Computed values

When trigonal Pt2TiS2Se4 [P3m1, trigonal] (at a pressure of 0.5 GPa) is calculated with HSE06+D3(BJ), the theoretical band gap is 0.00 eV.

When Ba2RuZnO6 [I4/mmm] (on the lattice of Sr2RuZnO6) is calculated with PBEsol+SOC, the density of states within about 0.2 eV of the Fermi level is 0.524 states/eV per atom, the largest spin moment on one atom is 1.138 μB and the largest orbital moment on one atom, in size is 0.044 μB.

We ran GGA-PBEsol on tetragonal ordered Cs0.5Rb0.5PbBr3 [P4/mmm, tetragonal] (applied [110]–[001] shear of +1.2%) and found that its energy relative to the unstrained cell is 0.065 meV/atom and its shear stress is 0.043 GPa.

When orthorhombic disilver selenide (Ag2Se) [Cmcm, orthorhombic] (cell parameters taken from Ag2S) is calculated with r²SCAN, the mean distance to the nearest neighbour is 2.532 Å and the mean distance from the Se site to its 5 nearest neighbours is 2.562 Å.

When rhombohedral diantimony trisulfide (Sb2S3) [R-3c, rhombohedral] is calculated with r²SCAN, the median energy of the optical transitions is 3.749 eV.

We ran rVV10 on rhombohedral Hg3PbSTe3 [R3m, rhombohedral] (remark: doubtful: it includes the strain energy of another functional's geometry) and found that its formation energy is -0.05 eV per atom.

When LiCoN [Pmn21] is calculated with HSE06, the theoretical band gap is 0.00 eV.

When triclinic UN2O4Br4 [P-1, triclinic] is calculated with rVV10, the volume is 22.1 Å³ per atom.

We ran GGA-PBEsol on rhombohedral GaAlZnNiSc4 [R3m, rhombohedral] and found that its volume is 17.7 Å³ per atom.

When PdZn [Pmmn] is calculated with GGA-PBEsol, the bulk modulus is 150 GPa.

We ran evGW0@PBEsol on monoclinic ordered Ba0.5Sr0.5Cd2O3 [C2/m, monoclinic] (cell parameters taken from BaSrCa4O6) and found that its theoretical smallest direct gap is 1.703 eV.

In experiments on unstrained ZnO (phase not stated), the band gap is 3.44 eV (direct, extrapolated to 0 K). When rock-salt zinc monoxide (ε_[111] = -1.5%, uniaxial) is calculated with HSEsol, the theoretical band gap is 2.66 eV.